r2SCAN predicts that an O atom (bonded to 4 In at 2.09 to 2.41 Å) in amorphous mixed oxide of indium, gallium and zinc in the atomic proportions 4:1:1 (defect-free, quenched sample 6) (remark: such values missed their lab check; a learned potential made the glass) has a ¹⁷O quadrupolar coupling constant C_Q of -2.44 MHz and a quadrupole asymmetry parameter η of 0.70. r2SCAN predicts that an O atom (bonded to 3 In and 1 Zn; 2.58 Å from the defect) at an O vacancy with one H 4.4 Å away (charge +1; as H on metal; the missing O was bonded to 2 Ga and 1 Zn; the metals nearest to the vacant site are Ga at 1.8 Å, Ga at 2.0 Å, Zn at 2.7 Å, Zn at 2.9 Å and Zn at 3.2 Å) in amorphous InGaZnO4 generated with a cooling rate of 3 K/ps (remark: such values missed their lab check; a learned potential made the glass) has a ¹⁷O quadrupolar coupling constant C_Q of 1.82 MHz and a quadrupole asymmetry parameter η of 0.84. HSE06 on r²SCAN geometries gives an O atom (bonded to 1 In and 2 Ga at 1.85 to 2.20 Å) in amorphous mixed oxide of indium, gallium and zinc in the atomic proportions 3:2:1 (defect-free, quenched sample 6) (remark: such values missed their lab check; a learned potential made the glass) a ¹⁷O quadrupolar coupling constant C_Q of 5.73 MHz. HSE06 on r²SCAN geometries predicts that an O atom (bonded to 2 Ga and 2 Zn; 3.67 Å from the defect) at interstitial H (charge -1; as a hydroxyl; nearest metals Ga at 2.4 Å, Ga at 2.6 Å, Zn at 2.6 Å, Ga at 2.7 Å and Zn at 2.9 Å) in amorphous ternary oxide containing gallium and zinc in a mole ratio of 5 to 1 (remark: such values missed their lab check; a learned potential made the glass; metals trap two of the electrons; includes a lasting rearrangement of the glass) has a ¹⁷O quadrupolar coupling constant C_Q of -3.25 MHz.